Calculated properties

Crystal	Method	Remark	log10 of an upper bound on the rate constant in s⁻¹ at 300 °C, in 100 Pa of N2
gas-phase reaction AlH2Cp → AlH + CpH	transition-state theory on PBE0-D3(BJ) with Lindemann falloff	the same calculation in ωB97M-V missed its lab check on main-group rates; the saddle lies below the separated products; a bond opens before this saddle, over an unknown barrier	-5.6
the gas-phase reaction Al(CH3CH(CH2)CH3)2Cl → Al(CH3CH(CH2)CH3)(CH3CHCH2)Cl + CH3	a collision-limit estimate on ωB97M(2)//PBE0-D3(BJ) with Lindemann falloff	not checked against measurements	-11.2
gas-phase reaction Al(MeCp)(CH3)2 → Al(MeCp)(CH3) + CH3	a collision-limit estimate on PBE0-D3(BJ) with Lindemann falloff	not checked against measurements	-9.5
the gas-phase reaction NbBr5 → NbBr4 + Br	a collision-limit estimate on r²SCAN-D4//PBE0-D3(BJ) with Lindemann falloff	not checked against measurements	-4.1
gas-phase reaction Hf(CH3)2Cp2 → Hf(CH3)Cp2 + CH3	a collision-limit estimate on ωB97M-V//PBE0-D3(BJ) with Lindemann falloff	not checked against measurements	-7.5
the gas-phase reaction NO → N + O	a collision-limit estimate on r²SCAN-D4//PBE0-D3(BJ) with Lindemann falloff	not checked against measurements	-49.8
gas-phase reaction CH3CH(CH3)CHC(CH3)CH3 → CH3CHCHC(CH3)CH3 + CH3	a collision-limit estimate on ωB97M(2)//PBE0-D3(BJ) with Lindemann falloff	not checked against measurements	-9.0
gas-phase reaction AlH2(CH3CH(CH3)O) → AlH2 + CH3CH(CH3)O	a collision-limit estimate on PBE0-D3(BJ) with Lindemann falloff	not checked against measurements	-23.3